Computed values

1. Ru (0001), bare, reaction Hf(OiPr)4 → C12H27HfO4* + H* (by C-H scission; Hf(OiPr)4 = tetraisopropoxohafnium), 1.57 nm² slab cell, gas phase at 10 Pa: transition-state theory on r2SCAN+rVV10 (remark: this method missed its lab check on sticking probabilities; with estimated vibrations) Arrhenius activation energy of the reaction from the adsorbed state (250 °C) 0.61 eV, log10 of the prefactor of the reaction from the adsorbed state in s⁻¹ (250 °C) 13.8, log10 of the rate constant of the reaction from the adsorbed state in s⁻¹ (250 °C) 7.9, log10 of the reverse rate constant in s⁻¹ (250 °C) 4.9, log10 of the reaction probability per collision (250 °C) 0.0
2. (2×1) phase of Cl-capped Si(001), reaction BH3(g) + Cl* → BH2* + HCl(g) (exchange with a surface group; the two bonds swap partners) at a surface Si atom, calculated in a cell of 2.36 square nanometers: rev-vdW-DF2//r2SCAN+rVV10 (remark: not checked against measurements) activation barrier (from the adsorbed state) 1.61 eV, transition-state energy (relative to the separated reactants) 1.39 eV, reverse barrier (from the adsorbed products) 1.17 eV, overall barrier (largest rise from any state to a later one, desorption included) 1.61 eV